Simulation summary

## Mg3O2Se (Cmcm)
r²SCAN+rVV10 results
calculated least direct gap: 1.89 eV

## Ba3SeO6 (R-3)
diffusion Monte Carlo on cohesion (with LDA's fixed nodes) results
cohesive energy by diffusion Monte Carlo: 4.66 eV per atom

## Mn2CuAl(1 0 3) surface (P4/mmm)
r2SCAN results
work function: 4.19 eV

## V6Mo13N20 (P-31m)
r2SCAN results
density: 8.10 g/cm³
energy above competing phases: 16 meV/atom
cohesive energy: 5.84 eV/atom
states at Fermi level: 0.25 per eV per atom

## Fe3Sb2 (C2/m)
r²SCAN+rVV10 results
formation energy: 0.04 eV per atom

## CuFe2O2F4(1 0 0) surface (P42/mnm)
r²SCAN+rVV10 results
surface energy: 1.14 J/m²

## ordered Ba0.5Sr0.5ReO3(3 3 1) surface (Fm-3m)
r2SCAN results
remark: may be polar
surface energy: 1.46 J/m²

## ordered Zr0.5Ti1.5Mn3Co (P3m1)
r2SCAN results
largest atomic moment: 3.13 μB
magnetisation: 1.03 T
size of the spin polarisation at Fermi level: 2 %